formula; case; functional; remark; E_int at R = 2 Å [eV]
Y–Xe pair (neutral atoms, isolated); lowest electronic state found, relative to the separate atoms; scalar-relativistic CCSD(T); "not checked against measurements; less sure, as one determinant describes the pair poorly"; 9.708